According to GGA-PBEsol, Br1 Cl1 Cs1 I1 Sn1 (P4/mmm, #123) (+2.4% strain along [100], no Poisson relaxation) (remark: doubtful: the gap is so narrow that the bands may be inverted) has an electron band mass of 0.07 m_e.
At the PBE+D3(BJ) level, Mg2 O3 Zn1 (P-3m1, #164) (biaxially strained by +3% in the (0001) plane) shows an electron band mass of 0.28 m_e.
At the GGA-PBE level, Cd2 Mg1 Te4 Zn1 (Cm, #8) (+1% strain along [001], no Poisson relaxation) shows an electron band mass of 0.09 m_e.
According to WC, As2 B3 N1 (Imm2, #44) (remark: doubtful: the gap is so narrow that the bands may be inverted) has an electron band mass of 0.41 m_e.
According to GGA-PBEsol, Ga5Al3N8 (Cm) (+1.5% uniaxial strain along [001]) has an electron band mass of 0.22 m_e.
According to GGA-PBEsol, Ca2 Cd1 I2 Mg1 N2 (Cmm2, #35) has an electron band mass of 0.27 m_e.
According to GGA-PBEsol, CuSbC2O6 (R-3) (remark: doubtful) has an electron band mass of 1.66 m_e.
At the r²SCAN level, wurtzite H4NF (biaxially strained by +1% in the (0001) plane) shows an electron band mass of 0.63 m_e.
At the r²SCAN level, Al1 Ga3 N4 (P3m1, #156) shows an electron band mass of 0.22 m_e.
At the mBJ level, La1 O3 Sc1 (P3m1, #156) (under 4 GPa) (remark: doubtful) shows an electron band mass of 1.54 m_e.
According to optB86b-vdW, AlBN2 (Pmm2) has an electron band mass of 0.48 m_e.
According to GGA-PBE, Ge1 O4 Si1 (Pmma, #51) has an electron band mass of 0.51 m_e.